Formula  Space group  System  Method  Remark  Result
the gas-phase dissociation IrMe(CO)4 → IrMe(CO)3 + CO  -  -  PBE0-D3(BJ)//ωB97X-D3(BJ)  not checked against measurements  bond strength (BDE, 0 K) 1.05 eV
TiN(100) (clean surface)  -  reaction InCp → C5H4In* + H* (by C-H scission, with the H going to the surface's N; InCp = (cyclopentadienyl)indium), 1.16 nm² supercell  rev-vdW-DF2//r²SCAN+rVV10  not checked against measurements; its electronic state is in doubt  reaction energy to the adsorbed products, relative to the separated reactants 0.44 eV
vanadium mononitride  P-6m2, #187  Al_V  RPBE on r²SCAN geometries  not checked against measurements; a structure wasn't relaxed in its final electronic state  dissolution energy of Al with elemental bulk Al and V as reference states 2.29 eV
gas-phase reaction SnH3(SMe) → SnH3 + SMe  -  -  a collision-limit estimate on ωB97M(2)//PBE0-D3(BJ)  not checked against measurements  log10 of the upper-bound first-order rate constant (s⁻¹) in the high-pressure limit at 200 °C -13.9; log10 of the upper-bound first-order rate constant (s⁻¹) in the high-pressure limit at 300 °C -8.4; log10 of the upper-bound first-order rate constant (s⁻¹) in the high-pressure limit at 400 °C -4.6
quartz (silicon dioxide)  P3221, #154  (As_Si–F_i) defect complex, charge +1, spin 1/2, about C1 symmetry, nucleus: O with 2 Si at 1.59 to 1.61 Å, 4.11 Å from the atom with the most spin  r²SCAN on HSE06 geometries  in a test radical the isotropic part was over 25% off the all-electron value  isotropic hyperfine parameter a for ¹⁷O -8.91 MHz; anisotropic ¹⁷O hyperfine coupling constant b (A∥ = a + 2b) -3.12 MHz
chlorine substituted for nickel at the (111) twin boundary in MnP-structured NiSi  -  solute coverage 0.88 atoms/nm²  RPBE  not checked against measurements  segregation energy from the same sort of site in bulk NiSi (negative if bound) at the most stable site -1.61 eV
the reaction Al(CH3CH(CH2)CH3)2I* → Al(CH3CH(CH2)CH3)2* + I* on Al-terminated Al3Ta(110)  -  -  harmonic transition-state theory on rev-vdW-DF2  this method missed its lab check on barriers; a lower path, on which other bonds change too, may exist  log10(k_1/s⁻¹), forward step, T = 200 °C 6.9; log10(k_1/s⁻¹), forward step, T = 300 °C 7.9; log10(k_1/s⁻¹), forward step, T = 400 °C 8.7; lg(k_rev/s⁻¹) at 300 °C, site-normalised, unit coverages 7.4; log10 of the reaction probability per gas-surface collision at 300 °C 0.0
nickelphosphide (trinickel phosphide)  -  structure optimized with r2SCAN  LAK  -  resistivity–mean free path product for transport along a, constant-λ approximation 23.7 ×10⁻¹⁶ Ω m²; ρλ along the c axis at constant λ 10.1 ×10⁻¹⁶ Ω m²; ρλ product (constant mean free path, from the direction-averaged conductivity) 16.4 ×10⁻¹⁶ Ω m²